Compound	System	Theory	Remark	Result
bare W(110) surface	surface W atom (bonded to 10 W, and to 2 C of the adsorbate; level with the adsorbate-free surface's top heavy atom) beside intact adsorbed hexafluoroacetylacetone (enol), adsorbate coverage of 0.88 per nm²	r2SCAN+rVV10	-	shortest W–W bond length 2.70 angstrom; longest W–W bond length 3.32 angstrom; length of the shortest tungsten–carbon bond to the adsorbate 2.18 angstrom; maximum bond length r_max(W–C_ads) 2.42 angstrom
hydroxylated bixbyite In2O3(111) surface with a bridging OH density of 3.4 nm⁻²	reaction O-H* + ZnMe2 → O-ZnMe* + CH4 (first ligand exchange), in-plane supercell area 1.78 nm²	HSE06-D3(BJ)//r2SCAN+rVV10	r2SCAN+rVV10 missed its lab check on barriers	activation energy from an intermediate 0.97 eV; energy of the transition state above the separated reactants -0.27 eV; E_b,rev referenced to the adsorbed products 0.85 eV; E_a,overall incl. desorption (largest energy increase from any state to a later one) 0.97 eV